With r²SCAN+rVV10, we obtain for ZnIn2Te2S2 (space group P1) an average volume per atom of 28.5 Å³ per atom. Calculations on C₂Nd₂Re (space group Pnma) with r2SCAN meta-GGA yield a C11 of 209 GPa, a C12 of 59.1 GPa, a C13 of 74.0 GPa, a C22 of 257 GPa, a C23 of 66.0 GPa and a C33 of 170 GPa.